SiC [P63mc], Sn on Si's site at the C core of the basal 90° Shockley partial, 4H polytype, Burgers vector 1/3⟨1-100⟩, line along ⟨11-20⟩, glide plane (0001), core structure: glide set, with the double-period reconstruction, one defect per 12.3 Å of line by r2SCAN meta-GGA (remark: this method missed its lab check in Si) => binding energy to the dislocation (positive if they attract, Fermi level 0.48 eV above the valence band) 0.98 eV, binding energy to the dislocation (positive if they attract, Fermi level 2.4 eV above the valence band) 0.98 eV
alpha-quartz silicon dioxide, germanium-for-silicon substitution neighboring the oxygen self-interstitial (Ge_Si–O_i), charge 0, atom: O with 1 O at 1.48 Å and 1 Si at 1.66 Å, part of the defect by r2SCAN meta-GGA => Bader charge of O (ground state) -0.81 e, change in the Bader charge of O (from the perfect crystal) 0.82 e
atomic Pt adsorbed on Pt(111) by RPBE//rev-vdW-DF2 (remark: the same calculation in rev-vdW-DF2 missed its lab check) => formation energy (against Pt(s)) 1.03 eV
bare Ru(0001), reaction [C4H8S]H* + RuO4 → [C4H8S]ORuO2(OH)* at a full inhibitor layer of butanethiol (bound by BuSH → C4H9S* + ½ H2; 5.7 per nm²), 1.57 nm² cell by rev-vdW-DF2//r2SCAN+rVV10 (remark: not checked against measurements) => transition-state energy (relative to the separated reactants) 0.29 eV, reaction energy (from the separated reactants to the adsorbed products) -1.45 eV
corundum-type gallia, arsenic-for-oxygen substitution (As_O) by r2SCAN with HSE06 band edges (remark: an unsure finite-size correction; the host's gap may be too narrow; this method missed its lab check) => transition level above valence band (+5/+4) 2.36 eV, transition level below conduction band (+5/+4) 2.28 eV, transition level above valence band (+4/+3) 2.67 eV, transition level below conduction band (+4/+3) 1.97 eV, transition level above valence band (+3/+1) 2.81 eV, transition level below conduction band (+3/+1) 1.83 eV
amorphous phase of InGaZnO4 (270 K/ps quench), Ga atom (with a share of the trapped electrons; neighbours O at 1.89, 1.93 and 1.98 Å; nearest metal Zn at 2.56 Å; 1.68 Å from the defect) at an O vacancy (charge 0; the missing O was bonded to 1 In, 1 Ga and 2 Zn; nearest metals Zn at 1.7 Å, Zn at 1.7 Å, Ga at 1.7 Å, In at 2.4 Å and In at 3.4 Å) by r2SCAN meta-GGA (remark: such values missed their lab check; a learned potential made the glass; includes a lasting rearrangement of the glass) => quadrupole coupling C_Q of ⁷¹Ga 33.3 MHz, field-gradient asymmetry η 0.24
Zn2/H-Si(111), with one H on every top Si atom, lowest-lying isomer found, unreacted with the support by HSE06+D3(BJ)//r2SCAN+rVV10 (remark: the same calculation in r2SCAN+rVV10 missed its lab check) => binding energy per atom against isolated adatoms (positive if bound) 0.06 eV, energy to detach one atom as an isolated adatom 0.12 eV, binding energy per atom against free atoms (positive if bound) 0.31 eV
wurtzite GaN [P63mc], interstitial W by r2SCAN with HSE06 band edges (remark: a lower state may be missing; spin-orbit coupling matters here, and is left out; less sure for a partly filled d or f shell; an unsure finite-size correction; a charge may not be stable; the host's gap may be too narrow) => transition level above valence band (+4/+3) 1.22 eV, transition level below conduction band (+4/+3) 1.99 eV, transition level above valence band (+3/+2) 1.41 eV, transition level below conduction band (+3/+2) 1.80 eV
amorphous In-Ga-Zn oxide (In:Ga:Zn = 5:1:6), O atom (neighbours Zn at 2.07 Å (which has 5 O), In at 2.12 Å (5 O), Zn at 2.13 Å (4 O), In at 2.19 Å (5 O); 2.44 Å from the defect) at an O vacancy holding one H (charge +1; as H on metal; the missing O was bonded to 1 In and 3 Zn; nearest metals Zn at 1.8 Å, In at 2.1 Å, Zn at 2.4 Å, Zn at 2.4 Å and In at 3.6 Å) by HSE06 ΔSCF on r2SCAN geometries (remark: not checked against measurements; a learned potential made the glass; without the cell's charged background, about 0.2 eV higher per unit of positive charge) => core-level O 1s binding-energy shift (relative to its element's mean in the defect-free film) 0.06 eV
amorphous In-Ga-Zn-O (In:Ga:Zn = 1:3:2), In atom (neighbours O at 2.10, 2.11, 2.17, 2.17, 2.26 and 2.29 Å; nearest metal Ga at 2.93 Å; 5.03 Å from the defect) at an O vacancy holding one H (charge 0; as H on metal; the missing O was bonded to 1 In, 1 Ga and 1 Zn; nearest metals Zn at 1.8 Å, Ga at 1.8 Å, In at 2.5 Å, Ga at 3.1 Å and Zn at 3.2 Å) by LAK on r2SCAN geometries (remark: not checked against measurements; a learned potential made the glass; the isotropic part lacks core polarization; this form is never the stable one in HSE06) => isotropic ¹¹⁵In hyperfine coupling 92.0 MHz, principal ¹¹⁵In hyperfine value (smallest in size) 89.0 MHz, principal ¹¹⁵In hyperfine value (middle in size) 89.0 MHz, principal ¹¹⁵In hyperfine value (largest in size) 98.0 MHz
bare tungsten(110), reaction Si(nBu)(OH)3 → C4H11O3Si* + H* (by O-H scission; Si(nBu)(OH)3 = butyltrihydroxysilane), supercell area 1.13 nm², p_gas = 10 Pa by transition-state theory on r2SCAN+rVV10 (remark: this method missed its lab check on sticking probabilities; with estimated vibrations) => log10 of the reverse rate constant in s⁻¹ (250 °C) -5.2, log10 of the reaction probability per collision (250 °C) 0.0
the gas-phase abstraction SiH3N(CH3)2 + H → SiH3N(CH2)(CH3) + H2 by PBE0-D3(BJ)//ωB97X-D3(BJ) => reaction enthalpy at 298 K -46.3 kJ/mol
monoclinic hafnium dioxide, lithium interstitial defect (Li_i), charge 0, spin 1/2, about C1 symmetry, nucleus: O with 4 Hf at 2.13 to 2.25 Å, 3.82 Å from the atom with the most spin by HSE06 hybrid DFT (remark: this charge is never the stable one) => isotropic ¹⁷O hyperfine coupling a -3.02 MHz, axial ¹⁷O hyperfine coupling b (A∥ = a + 2b) -3.62 MHz, quadrupole coupling eQVzz/h of ¹⁷O -0.81 MHz, field-gradient asymmetry η 0.33, net spin on the atom (in its Voronoi cell) 0.046 electrons, net p spin on the atom (in its PAW sphere) 0.012 electrons
reaction MoCp(CO)2(NO)* → Mo(CO)2(NO)* + (Cp)* on Mo(110) precovered with 1.7 (Cp) per nm², surface cell area 1.75 nm² by harmonic transition-state theory on r2SCAN+rVV10//rev-vdW-DF2 (remark: the same calculation in rev-vdW-DF2 missed its lab check on clean surfaces' barriers; an adsorbed state may be short-lived; it may split as it lands; the barrier may be too high, as the path starts above the reactants' lowest state; may be too fast, as any rise to the separated fragments isn't counted) => log10 of the forward rate constant in s⁻¹ (200 °C) -18.1, log10 of the forward rate constant in s⁻¹ (300 °C) -12.6, log10 of the forward rate constant in s⁻¹ (400 °C) -8.8
gas-phase reaction SbCl3(NH2Me) → SbCl3 + MeNH2 by a collision-limit estimate on CCSD(T)//PBE0-D3(BJ) (remark: not checked against measurements) => log10 of an upper bound on the high-pressure rate constant in s⁻¹ (200 °C) 12.0, log10 of an upper bound on the high-pressure rate constant in s⁻¹ (300 °C) 13.0
baddeleyite (zirconium oxide), oxygen self-interstitial (O_i), charge +1, spin 1/2, about C1 symmetry, nucleus: O with 1 O at 1.36 Å and 3 Zr at 2.19 to 2.79 Å, part of the defect and with the most spin by PBEsol on HSE06 geometries (remark: this charge is never the stable one; the sign means little, as η is near 1) => quadrupole coupling eQVzz/h of ¹⁷O 12.4 MHz
clean (111) surface of rhodium, N atom (in C4H13NSi2; bonded to H and 2 Si, and to Rh of the surface) of reacted SiMe3(NHSiMe3) (split into C4H13NSi2 (on Rh) and 2 × CH3 (on Rh)), coverage = 1.01/nm2 by r2SCAN+rVV10 (remark: other products may be lower) => bond length N-H 1.02 Å, shortest bond length N-Si 1.78 Å, longest bond length N-Si 1.80 Å, bond length N-Rh (to the surface) 2.22 Å, height above the adsorbate-free surface's top heavy atom 2.3 Å
atomic oxygen on the Si-terminated (011) face of PtSi (axes b < a < c), surface cell area 1.58 nm² by RPBE//rev-vdW-DF2 (remark: not checked against measurements; the surface itself rearranges; lies above a mixture of thinner and denser layers in rev-vdW-DF2) => mean formation energy per adsorbate (2.5 per nm², against O2(g)) -2.48 eV
beta-trisilicon tetranitride, chromium-for-silicon substitution (Cr_Si), charge -1, spin 3/2, about Cs symmetry, nucleus: N with 2 Si at 1.68 Å and 1 Cr at 1.89 Å, 1.89 Å from the atom with the most spin by PBEsol on HSE06 geometries => isotropic ¹⁴N hyperfine coupling a -4.01 MHz, axial ¹⁴N hyperfine coupling b (A∥ = a + 2b) 0.79 MHz, quadrupole coupling eQVzz/h of ¹⁴N -1.71 MHz, net spin on the atom (in its Voronoi cell) 0.047 electrons
amorphous In-Ga-Zn-O (In:Ga:Zn = 1:1:4), In atom (bonded to 6 O at 2.12 to 2.57 Å), defect-free, melt-quenched sample 4 by r2SCAN meta-GGA (remark: such values missed their lab check, which had only other elements; a learned potential made the glass) => quadrupole coupling C_Q of ¹¹⁵In 236 MHz, field-gradient asymmetry η 0.43
α-PbO2-type TiO2 with 1 Be for Ti and 2 Ta for Ti in 16 formula units, lowest arrangement found, stress-free by DFT-LDA (remark: the same calculation in r2SCAN+rVV10 missed its lab check; the rutile cell is partly reconstructed; the rutile cell can't hold a distortion that may lower it; the α-PbO2-type cell is partly reconstructed; these methods wrongly put other TiO2 phases below rutile; the α-PbO2-type cell's phonons weren't tested) => energy relative to the rutile phase -12.9 meV per formula unit